HfO$_2$ (No. 164), under +1.8% shear between [11$\bar{2}$0] and [0001] by PBE+D3(BJ) => average nearest-neighbor distance 2.098 Å, minimum first-shell coordination distance d$_{min}$ of Hf 2.098 Å, maximum distance from Hf to its first-shell neighbors 2.099 Å
AlBPSb (No. 160) by DFT-PBE => total (electronic + ionic) dielectric constant 12